First-principles data

compound	symmetry	case	method	remark	result
fct CoPt	-	(001)-plane biaxial strain: -2.25%	r2SCAN meta-GGA	doubtful	energy relative to the unstrained structure 18.51 meV atom⁻¹
Sc6CuTeSe	P-62m	-	HISS+SOC	-	electronic DOS in a window of about ±0.4 eV centered on the Fermi energy 0.645 states/eV per atom
YTaIr2Sb2	Pmn21	-	r2SCAN meta-GGA	-	m_e* 0.71 m₀
RbMnBiCl6	P312	-	PET-OMat-S (machine-learned potential)	-	lowest q = 0 optical phonon frequency ν_opt (minus sign if imaginary) 33.56 cm^-1
La3Cu3Bi4	I-43d	+1% uniaxial strain along [110]	PET-OMAD-S (machine-learned potential)	-	energy relative to the unstrained structure 0.623 meV atom⁻¹; stress along the uniaxial loading direction (positive for tension) 0.824 GPa
KVN2	Fd-3m	-	PET-MAD-S 1.6 (machine-learned potential)	-	compression modulus 110 GPa
Zr4MoGa3	I4/mcm	pressurized to 4 GPa	r2SCAN meta-GGA	-	electronic DOS in a window of about ±0.4 eV centered on the Fermi energy 0.844 states/eV per atom
Tl2NiCl5	I4mm	-	DFT (PBEsol)	-	compression modulus 18 GPa
TiCo7	P-6m2	-	DFT (PBEsol)	doubtful	compression modulus 229 GPa
YZn2Ga2	I4/mmm	-	r2SCAN meta-GGA	-	electronic DOS in a window of about ±0.2 eV centered on the Fermi energy 0.221 states/eV per atom
TaPt	Pm-3m	-	WC	-	atomic volume 16.7 Å^3/atom
InPd6Te	P4/mmm	-1% uniaxial deformation along [110]	HSE06 hybrid DFT	-	calculated energy gap 0.00 eV